Crystal & Space group & System & Theory & Remark & Result \\
\hline
tetragonal Pb4MgS5 (lead magnesium sulfide) & I4 & - & WC & doubtful: it includes the strain energy of another functional's geometry & formation energy per atom -0.8 eV per atom \\
(100) tetragonal ordered SnSi1.5Ge1.5C surface & I-4m2 & film 5.6 angstroms in thickness & r2SCAN & doubtful: the cells may differ in a second way, such as a distortion that only some of them made, so their differences needn't come from the stated change & work function Φ 4.9 eV \\
rhombohedral Ti8C5 (titanium carbide) & R-3m & Ir_Ti (3-fold site), 1/16 substitution & MS1 & doubtful: it includes the strain energy of another functional's geometry & substitutional energy 1.1 eV \\
rhombohedral MgLa2FeO6 (magnesium lanthanum iron oxide) & R-3 & neutral V_O, cell size N_atoms = 40 & r2SCAN & - & largest host-atom relaxation distance 0.404 Å \\
trigonal RaCa2As2 (radium calcium arsenide) & P-3m1 & (11-20) surface, film 7.3 angstroms in thickness & PBEsol & - & calculated minimum direct band gap 0.732 eV \\
half-Heusler HfRhAs & F-43m & Sc_Hf, 1/8 substitution & PBEsol & - & substitutional energy 0.1 eV \\
monoclinic ScCr2Te4 (scandium chromium telluride) & C2/m & (010) surface, film 9.9 angstroms in thickness & PBEsol & - & net magnetization 1.0 μB/atom \\
tetragonal intermetallic Fe13Co2Ir & P4/mmm & - & r2SCAN+rVV10 & - & DOS within ~0.4 eV of EF 0.539 states/eV per atom; spin polarization around the Fermi energy -36.08 %; largest atomic spin magnetic moment 2.875 μ_B; mixing energy relative to Fe13Ir3 and Fe13Co3 in the P4/mmm structure 1.514 meV per atom \\
In2SnTeO8 & Cmmm & - & PBEsol & - & formation energy per atom -1.5 eV per atom \\
tetragonal LaYSb (lanthanum yttrium antimonide) & P4/nmm & - & optB88-vdW & - & DOS within ~0.4 eV of EF 1.062 states/eV per atom \\
orthorhombic Y3ScGe8 (yttrium scandium germanide) & C222 & - & vdW-DF2 & doubtful: it includes the strain energy of another functional's geometry & mixing energy relative to YGe2 and ScGe2 in the I41/amd structure 10.25 meV per atom \\
Cu2CdSiSe4 & Pmn21 & As substituting for Si, 1 in 4 & r2SCAN & - & unit-cell parameter a 8.045 Å; lattice parameter b 6.863 Å; cell parameter along the c axis 6.604 Å; average distance from the impurity site to the 4 nearest atoms 2.512 Å; relative change in volume per atom 1.694 % \\
tetragonal intermetallic Ca5Mg & P4/mmm & neutral V_Mg, cell size N_atoms = 24 & r2SCAN+D3(BJ)-ATM & - & DOS within ~0.4 eV of EF 1.033 states/eV per atom \\
monoclinic ScCoTiSi2 (scandium cobalt titanium silicide) & C2/m & neutral Sc_Ti, cell size N_atoms = 30 & vdW-DF3-opt2 & - & DOS within ~0.4 eV of EF 0.661 states/eV per atom \\
(101) tetragonal intermetallic MgSc3Au2 surface & P4/mmm & film 13.0 angstroms in thickness & HISS & - & DOS within ~0.2 eV of EF 0.653 states/eV per atom \\
(11-20) rhombohedral intermetallic Pd2AgCuIn surface & R3m & film 8.7 angstroms in thickness & HSEsol & doubtful: the cells may differ in a second way, such as a distortion that only some of them made, so their differences needn't come from the stated change & work function Φ 4.3 eV \\
Y6AlSb2 & P-62m & (10-10) surface, 21.2 Å film & PBEsol & - & work function Φ 3.1 eV \\
Sn2GeSiO8 & Imm2 & neutral O vacancy (site 1 of 4), 36-atom cell, from the pure elements & SevenNet-0 (machine-learned potential) & - & defect formation enthalpy ΔHf 3.7 eV \\
orthorhombic CaV2O5 (calcium vanadium oxide) & Pmmn & - & r2SCAN & - & calculated widest DOS gap near the Fermi level EF 2.154 eV; calculated energy of the lowest unoccupied state relative to the highest occupied state 1.076 eV \\
(11-20) trigonal Ga3NPSb surface & P3m1 & film 5.6 angstroms in thickness & PBEsol & - & CBM depth below vacuum 4.5 eV \\
MnAlSi & P4/nmm & (001) surface, 22.8 Å film & v2-sregTM & - & net magnetization 0.6 μB/atom \\
ZrTiSe4 & P2/m & Ru substituting for Ti, 1 in 4 & r2SCAN+rVV10 & - & DOS within ~0.4 eV of EF 0.298 states/eV per atom; spin polarization around the Fermi energy -22.79 %; M_tot per cell 1.297 μ_B; largest atomic spin magnetic moment 0.865 μ_B \\
cubic intermetallic Y2IrNi & Fm-3m & neutral V_Ir, 32-site supercell, all Δμ = 0 relative to the elemental phases & mBEEF & doubtful: it includes the strain energy of another functional's geometry & defect formation enthalpy ΔHf 1.7 eV \\
(10-10) MAX-phase V2GaC surface & - & film 12.6 angstroms in thickness & PBEsol & - & work function Φ 4.0 eV \\
tetragonal Hf2MnFeIr2Al2 & P-4m2 & In_Ir (site 1 of 2), 1/8 substitution & r2SCAN & doubtful & substitutional energy 3.2 eV \\
rhombohedral TiMo2Si2C5 & R3m & vanadium incorporated on the Ti sublattice, 1/4 substitution & r2SCAN & - & unit-cell parameter a 3.163 Å; cell parameter along the c axis 40.56 Å; average distance from the impurity site to the 4 nearest atoms 1.931 Å; relative change in volume per atom -0.725 % \\
orthorhombic Pd2Sn & - & Ti_Sn, 1/8 substitution & r2SCAN & - & substitutional energy -0.2 eV \\
MgZnS2 & Pna21 & - & revPBE0 & - & calculated widest DOS gap near the Fermi level EF 4.701 eV; calculated energy of the lowest unoccupied state relative to the highest occupied state 4.701 eV \\
ZrGeO4 & I41/a & (101) surface, 4.4 Å film & HSE06 & - & surface energy 1.1 J/m^2 \\
orthorhombic intermetallic Y4Ni3Ga & Pmm2 & - & HSE06 & - & calculated bandgap 0.0 eV \\
intermetallic Hf2IrCo2 & - & (100)-oriented film, film thickness ~10 Å, plane indexed on the ordered lattice, Fe replacing the outermost Co atoms & PBEsol & - & work function Φ 3.6 eV \\
trigonal intermetallic AuCu5Sn3Bi3 & P3m1 & - & HSE06 & - & DOS within ~0.4 eV of EF 0.344 states/eV per atom \\